Ta2Cu (I4/mcm)
functional: DFT (r2SCAN)
density ρ: 14.86 g/cm3
decomposition energy (negative if stable): 35 meV atom⁻¹
atomisation energy per atom: 6.57 eV atom⁻¹
DOS at the Fermi level: 0.62 per eV per atom

Sr8Bi5As (I-4)
functional: DFT (PBEsol)
mean atomic volume: 34.9 Å^3/atom

Zr5N2 (C2/c), (201) surface
functional: DFT (r2SCAN)
E_surf: 2.14 J m-2

Sr5Si2N6 (C2/c)
functional: DFT (r2SCAN)
electronic contribution to the dielectric constant from r2SCAN: 4.94

Ge3Te4 (R-3m), (01-18) surface
functional: r²SCAN+D4
workfunction: 4.56 eV

ZnRh2O4 (Fd-3m)
functional: hybrid DFT (HSE06)
calculated minimum direct band gap: 2.92 eV
calculated band gap with SOC: 2.94 eV
density ρ: 7.26 g/cm3
decomposition energy (negative if stable): -84 meV atom⁻¹
experiment: band gap 2.1 eV (normal spinel, approximate; ligand-field gap)

AgZn2GaS4 (I-4), temperature: 600, bands: hse06, carriers: holes, doping: 19
functional: strained cells' stresses (r²SCAN+rVV10)
longitudinal modulus used as AMSET input: 114 GPa

dirubidium tungstate (C2/m)
functional: r²SCAN, of the electrons alone, at long wavelengths
optical birefringence: 0.012
RI: 1.594